Q: What does LDA give for S1 Sb1 Sc2 (R-3m)?
A: The average volume per atom is 19.9 A^3/atom.

Q: What does r²SCAN give for Co1 Cu1 Ru2 W4 (Amm2) (-2% uniaxial deformation along [001])?
A: The longest Ru bond length in the first coordination shell is 2.766 angstrom and the mean lateral strain ε_lat is 0.645 %.

Q: What does r2SCAN+D3(BJ) give for As2 Bi3 Ca3 P1 S3 (Cm)?
A: The hole eff. mass (directional harmonic avg.) is 0.514 m₀.

Task: estimate the r2SCAN+D3(BJ) result for monoclinic benzene (C6H6).
Answer: minimum optical phonon frequency ω_min at the Γ point (imaginary modes negative) 38.75 cm⁻¹

Task: estimate the HISS result for Ag4 Co3 Cu1 (P3m1).
Answer: density of states within about 0.2 eV of the Fermi energy 0.230 states/eV per atom, degree of spin polarisation around EF -11.80 % and max. atomic spin moment ms 2.301 μB

Q: What does GGA-PBEsol give for Cs2AgCuTe2 (P-6m2)?
A: The hole eff. mass (directional harmonic avg.) is 0.147 m₀, the isotropic shear modulus μ (Hill approximation) is 16.10 GPa, the isotropic Young's modulus in the Voigt–Reuss–Hill (VRH) scheme is 40.78 GPa, the single-crystal elastic constant C11 is 67.43 GPa and the single-crystal elastic constant C12 is 31.40 GPa.

Task: estimate the GGA-PBEsol result for Pb1 Sr1 Te2 (P4/mmm) (lattice fixed to that of CaPbTe2).
Answer: single-crystal elastic constant C33 132.8 GPa, single-crystal elastic constant C44 9.46 GPa and ν (Hill average) 0.304

Task: estimate the r²SCAN result for Pb4 S3 Se2 Sn1 (I4/mmm) (+1% uniaxial deformation along [110]).
Answer: average volume per atom 27.7 A^3/atom

Q: What does GGA-PBEsol give for V3CP (Cmcm)?
A: The average volume per atom is 11.1 A^3/atom.

Task: estimate the HSE result for In1 O1 (Immm).
Answer: calculated VBM–CBM gap 1.61 eV

Q: What does optB86b-vdW give for Pt5 Ta4 (I4/mmm)?
A: The density of states within about 0.2 eV of the Fermi energy is 0.953 states/eV per atom.

Task: estimate the vdW-DF2 result for Hf1 Ni7 (P-6m2) (strained +1.2% in shear between [1-100] and [0001]).
Answer: magnetization M 0.09 μB per atom

Q: What does HISS give for Fe3Co4Sn2 (P-3m1)?
A: The density of states within about 0.2 eV of the Fermi energy is 0.215 states/eV per atom, the degree of spin polarisation around EF is -19.97 % and the max. atomic spin moment ms is 3.417 μB.

Q: What does SevenNet-0 (machine-learned potential) give for La2NiCu (P4/mmm) (remark: without LO-TO splitting)?
A: The top zone-centre optical mode is 91 cm⁻¹.

Q: What does r²SCAN give for UTcC2 (Pnma) (+3% shear strain between [001] and [100])?
A: The average nearest-neighbor distance is 2.169 angstrom, the minimum distance from U to its nearest neighbors is 2.349 angstrom and the longest U bond length in the first coordination shell is 2.504 angstrom.

Task: estimate the LDA (VWN) result for Mn3FeNi2 (P4/mmm).
Answer: magnetization M 1.89 μB per atom